Task: estimate the r2SCAN+rVV10 result for triclinic Na4TeO5 in P-1 (partner: Ag(001)).
Answer: adhesion energy per unit area on Ag(001) calculated with r2SCAN+rVV10 0.57 J m⁻², r2SCAN+rVV10 wetting ratio with Ag(001) 0.22 and interface energy with Ag(001) (r2SCAN+rVV10) 1.53 J m⁻²

Task: estimate the r2SCAN+rVV10 result for monoclinic BiScHf2O8 in P2 (partner: Ag(001)).
Answer: adhesion energy per unit area on Ag(001) calculated with r2SCAN+rVV10 1.71 J m⁻² and r2SCAN+rVV10 wetting ratio with Ag(001) 0.67

Q: What does r2SCAN+rVV10 give for orthorhombic Zn2SiO5 in Imm2?
A: The adhesion energy per unit area on Ag(001) calculated with r2SCAN+rVV10 is 1.76 J m⁻², the interface energy with Ag(001) (r2SCAN+rVV10) is 0.69 J m⁻² and the r2SCAN+rVV10 wetting ratio with Ag(001) is 0.69.

Task: estimate the r2SCAN+rVV10 result for rhombohedral WTeO6 in R-3 (partner: Ag(001), face: (0 1 2)).
Answer: adhesion energy per unit area on Ag(001) calculated with r2SCAN+rVV10 1.71 J m⁻², r2SCAN+rVV10 wetting ratio with Ag(001) 0.67 and interface energy with Ag(001) (r2SCAN+rVV10) 0.80 J m⁻²

Task: estimate the r2SCAN+rVV10 result for tetragonal Zn2GaTaN4 in I-42m (partner: Ag(001)).
Answer: adhesion energy per unit area on Ag(001) calculated with r2SCAN+rVV10 1.31 J m⁻², r2SCAN+rVV10 wetting ratio with Ag(001) 0.51 and interface energy with Ag(001) (r2SCAN+rVV10) 2.14 J m⁻²

Task: estimate the r2SCAN+rVV10 result for triclinic CaLuThB3N6 in P-1 (partner: Ag(001), face: (0 1 0)).
Answer: adhesion energy per unit area on Ag(001) calculated with r2SCAN+rVV10 1.23 J m⁻², r2SCAN+rVV10 wetting ratio with Ag(001) 0.48 and interface energy with Ag(001) (r2SCAN+rVV10) 1.56 J m⁻²

Q: What does r2SCAN+rVV10 give for delafossite CuGaO2 in R-3m (partner: Ag(001))?
A: The adhesion energy per unit area on Ag(001) calculated with r2SCAN+rVV10 is 0.99 J m⁻².